DFT results

rhombohedral SrIn2P2 (R-3m), Zn(In), site fraction 1/14
functional: EV93
computed maximum bandgap in the neighbourhood of the Fermi energy: 0.603 eV
computed highest occupied to lowest unoccupied eigenvalue gap: 0.000 eV

stannite Cu2ZnGeSe4 (I-42m), Si substituting for Zn, 1 in 4
functional: PBEsol
computed highest occupied to lowest unoccupied eigenvalue gap: 0.000 eV

tetragonal Ta4CoAl (P4/mcc), neutral V(Ta), 24 atoms per supercell, pure elements as reference
functional: r²SCAN+rVV10
defect formation enthalpy ΔH_f: 3.8 eV

monoclinic ZrSnS4 (C2/c), sheet, 2-layer slab
functional: r²SCAN+D3(BJ)
CBM depth below vacuum: 5.8 eV